Simulation summary

Crystal	System	Theory	Remark	Result
the aqueous cleavage of the Sn-O bond of Sn(OH)3-OZn(OH)(H2O)2 (a cluster model of an oxide of In, Ga, Zn or Sn, such as IGZO or ITO) by HF	3 further explicit waters, etchant at 1 mol/L, a path on which the metal first binds the new group	PBE0-D3(BJ)/SMD//B3LYP-D4	this method missed its lab check; the metal has fewer neighbors than in many solids, so may react far more easily than its film; the metal may hold too few waters; ωB97M-V's barriers on metals are below measured ones; forms with a further bridge, which can be much lower, were left out	Gibbs free energy barrier at 25 °C (largest rise from the reactants or any preceding minimum) 50.1 kJ/mol; log10 of the per-bond transition state theory rate in s⁻¹ at 25 °C in 1 M etchant 4.0
ZB AlN containing 41.7% chromium (cation basis)	zero stress, one Al<sub>28</sub>Cr<sub>20</sub>N<sub>48</sub> special quasirandom structure (SQS)	r²SCAN+rVV10	an electronic state is unsure	mean q<sub>B</sub>(Al) 2.49 e; mean q<sub>B</sub>(Cr) 1.51 e; mean q<sub>B</sub>(N) -2.08 e
decomposition of MoOBr<sub>4</sub>* into MoOBr<sub>3</sub>* and Br* over the Mo/Si-terminated (110) facet of MoSi<sub>2</sub> in its tetragonal phase	-	rev-vdW-DF2	this method missed its lab check; the barrier may be too low, as DFT didn't follow the whole path	barrier height from the adsorbed reactant to the transition state 0.37 eV; apparent activation barrier, referenced to the gas-phase reactant -5.19 eV
CH adsorbed on Ir(111) already carrying 23.3 B adatoms per square nanometre	surface cell area 1.03 nm²	rev-vdW-DF2	the surface itself rearranges; the layer rearranges into a lower form than its reference; the search may have missed a lower arrangement of the layer	net Bader charge of the adsorbate -1.77 e; work function change upon adsorption, ΔΦ -0.12 eV; highest-frequency harmonic mode of the adsorbate 3052 cm⁻¹